First-principles data

rhodium thallium arsenide (Rh₂TlAs₂) in I4/mmm by r2SCAN, for its lowest face → surface energy 0.17 J/m², work function 3.44 eV
RbCa₂Th₂Ti₄VO₁₆ in P2₁/c by r2SCAN, for its lowest face → surface energy 0.30 J/m², ionisation energy of the face 2.33 eV
Ta-W-Pb compound Ta₁₃W₆Pb in I4/mmm by r2SCAN+rVV10, for its lowest face → surface energy 0.40 J/m², work function 4.34 eV
ThCo3 in Pnma by r2SCAN, for its lowest face → surface energy 1.30 J/m², work function 3.09 eV
ScHf3C4 in Pm-3m by r2SCAN, for its lowest face → surface energy 1.82 J/m², work function 4.46 eV
strontium zirconium nitride (SrZr₄N₅) in C2/m by r2SCAN, for its lowest face → surface energy 1.15 J/m², work function 1.71 eV
Hf₆Zr₇AsN₁₂ in P-6m2 by r2SCAN, for its lowest face → surface energy 1.29 J/m², work function 5.29 eV
BiCu₂SbS₄ in Pmn2₁ by r2SCAN+rVV10, for its lowest face → surface energy 0.42 J/m²
CrSiTeO8 in C2221 by r2SCAN, for its lowest face → surface energy 0.03 J/m², ionisation energy of the face 9.10 eV
Rh in Cm by r2SCAN, for its lowest face → surface energy 1.12 J/m², work function 4.80 eV [experiment: Rh (fcc, Fm-3m): work function = 4.75 eV (polycrystal)]
AgTa3V2O13 in R-3c by r2SCAN+rVV10, for its lowest face → surface energy 0.53 J/m²
SrCaHf2O6 in R-3 by r2SCAN, for its lowest face → surface energy 0.85 J/m², ionisation energy of the face 3.73 eV
tantalum nitride (Ta₈N₁₃) in Pmm2 by r2SCAN, for its lowest face → surface energy 1.30 J/m², work function 3.80 eV
Ta₂MoBAs in Cmcm by r2SCAN+rVV10, for its lowest face → surface energy 0.47 J/m², work function 4.54 eV
ordered Hf₀.₅Ti₀.₅NbC₂ in P2/m by r2SCAN, for its lowest face → surface energy 1.61 J/m², work function 3.55 eV
nickel molybdenum oxide (Ni₃Mo₄O₁₅) in P-1 by r2SCAN+U+rVV10, for its lowest face → surface energy 0.45 J/m², ionisation energy of the face 8.63 eV
Ti4C3Te in P63/mmc by r2SCAN, for its lowest face → surface energy 0.08 J/m², work function 4.58 eV
CsNb₁₆Si₄Te₁₆ in P4/m by r2SCAN+rVV10, for its lowest face → surface energy 0.13 J/m², work function 4.13 eV
Cs-Rb-Th-Ga compound Cs₄RbTh₁₀Ga₂₄ in Pmm2 by r2SCAN+rVV10, for its lowest face → surface energy 0.13 J/m²
yttrium copper oxide (YCuO₂) in P6₃/mmc by r2SCAN+U, for its lowest face → surface energy 0.87 J/m², ionisation energy of the face 4.97 eV
strontium nickel oxide (SrNiO₃) in Pnma by r2SCAN+U, for its lowest face → surface energy 0.73 J/m², ionisation energy of the face 4.73 eV